## the gas-phase ligand exchange SnCl2 + SiH2I2 → SnClI + SiH2ClI
ωB97X-D3(BJ) results
length of the new tin–iodine bond in the first reaction product: 2.67 Å
Sn–I Mayer bond order in the first product (new bond): 1.12
Hirshfeld charge of Sn in the first product: 0.42 e
length of the newly formed Si–Cl bond in the second product: 2.04 Å
second-product Mayer bond order for the newly created Si–Cl bond: 1.18
Hirshfeld charge at the Si center of the second product: 0.30 e